Simulation summary

r2SCAN predicts that cubic Tl3O4 [Fd-3m, No. 227] has a plasma frequency of 3.02 eV, a rms Fermi velocity of 4.72 ×10⁵ m/s and a resistivity times mean free path of 26.9 ×10⁻¹⁶ Ω m².

HSE06 gives orthorhombic Rh2Pt [Immm, No. 71] a calculated band gap of 0.0 eV.

r2SCAN gives orthorhombic ScCoIn [Cmcm, No. 63] a net magnetic moment of 0.4 μB/atom.

r²SCAN+U gives monoclinic CaMn2PuO6 [Cm, No. 8] a site moments (Mn) of 3.30 μB and a site moments (Pu) of 4.05 μB.